DFT results

With HSE06, we obtain for an In₃PAs₂(100) slab (#119) (6.4-Å-thick slab) an E_vac − E_CBM of 4.29 eV. With r2SCAN, we obtain for InGa₃AlP₅ (#160) an a of 3.919 angstrom, a lattice parameter c of 48.15 angstrom, a density ρ of 3.935 g cm⁻³, a mean nearest-neighbor separation of 2.375 angstrom and a minimum interatomic distance of 2.346 angstrom. Calculations on CsKAgSbCl₆ (#216) with r2SCAN yield a directional harmonic mean hole mass ⟨1/m_h*⟩⁻¹ of 0.422 m0. Calculations on the (110) surface plane of stishovite (SiO₂) (15.0-Å-thick slab) with PBE yield an IP of 7.90 eV. When SiO2 (amorphous) is measured, the ionisation energy is 9.4 eV. Calculations on a Mn₃Sn(0001) slab (#194) (8.5-Å-thick slab) with r2SCAN+rVV10 yield a theoretical band gap of 0.00 eV. With PET-OMat-S (machine-learned potential), we obtain for Sn₂GeSi (#160) a volume of 29.0 A^3/atom. Calculations on PbGe₉ (#8) with r2SCAN yield an electronic density of states near the Fermi level (within about 0.4 eV) of 0.076 states/eV per atom. Calculations on a 2D sheet of ZrSn₂Se₃S₃ with r2SCAN yield a formation energy of -0.82 eV per atom. With PBEsol, we obtain for AlGaI6O18 (P3) a G_H of 21.76 GPa, an aggregate Young's modulus Y (VRH) of 55.25 GPa, a highest phonon frequency at q = 0 for the cell used in the calculation of 794.0 cm-1, an enthalpy of mixing ΔH_mix from the P63 end members AlI₃O₉ and GaI₃O₉ of -0.036 meV/atom, an isotropic Poisson ratio (VRH) of 0.269 and an aggregate compressional wave velocity V_P of 3.630 km/s. With PBE, we obtain for a neutral vacant H site (site 1 of 3) in Ti₄H₅ (#111) (calculated in a cell of 36 atoms) an average displacement of first-nearest-neighbor atoms away from the defect site of -0.043 angstrom and a largest displacement magnitude among host-lattice atoms of 0.084 angstrom. With SevenNet-0 (machine-learned potential), we obtain for a HfO₂(100) slab (#137) (3.6-Å-thick slab) a surface formation energy of 0.89 J m⁻². With LDA, we obtain for a fcc NiH(110) slab (11.7-Å-thick slab) an electronic density of states near the Fermi level (within about 0.2 eV) of 0.530 states/eV per atom. With PET-OMAD-S (machine-learned potential), we obtain for Al4As3P (P-43m) a formation energy of -0.46 eV per atom. With PBE, we obtain for a film with its surfaces parallel to the (001) planes of FeSi (t ≈ 9 Å, outermost Fe atoms replaced with Ru) a magnetic moment per atom of 0.23 μB per atom. With PBEsol, we obtain for Hf-site Nb in HfGeO₄ (#88) (substitution level 1/4) a total spin moment m_s of the cell of 1 μ_B and a maximum local spin moment of 0.716 μ_B. Calculations on a Cd₂SSe(11-20) slab (#166) (5.9-Å-thick slab) with r2SCAN yield an E_vac − E_F of 5.04 eV.